Simulation summary

1. pristine Rh(111), surface Rh atom (bonded to 9 Rh, and to Mo of the adsorbate; 0.1 Å above the adsorbate-free surface's top heavy atom) beside the adsorbed product of the step MoF6 → MoF5* + F*, adsorbed at an areal density of 1.01/nm²: r2SCAN ΔSCF on r2SCAN+rVV10 geometries (remark: its lab check passed, but had no case like this; the product may have lower forms) core-level Rh 3d5/2 binding energy (from the Fermi level, calibrated to one measured line) 307.67 eV, core-level Rh 3d5/2 binding-energy shift (relative to the substrate's own line) 0.45 eV, initial-state part of the Rh 3d5/2 shift (relative to the substrate's own line) 0.07 eV, final-state (screening) part of the Rh 3d5/2 shift (relative to the substrate's own line) 0.38 eV